Computed values

GGA-PBEsol gives Co2SnGe2 in P-3m1 a density of states within about 0.2 eV of the Fermi level of 0.567 states/eV per atom, a shear modulus (Hill average) of 43.03 GPa, a Young's modulus (Hill average) of 116.9 GPa, an elastic constant C11 of 173.8 GPa, an elastic constant C12 of 108.8 GPa and an elastic constant C13 of 95.29 GPa. optB88-vdW gives TaCo5 in Cmmm a density of states within about 0.2 eV of the Fermi level of 1.102 states/eV per atom, a spin polarisation near the Fermi level of -42.72 % and a largest spin moment on one atom of 1.219 μB. r2SCAN+SOC gives Lu2Zr2Ag in I4/mmm (on the lattice of Sc2Zr2Ag) a density of states within about 0.2 eV of the Fermi level of 1.087 states/eV per atom. HSE06 hybrid DFT gives Sr2Ca in R-3m a density of states within about 0.2 eV of the Fermi level of 1.042 states/eV per atom and a mean Fermi velocity of 3.769 10⁵ m/s.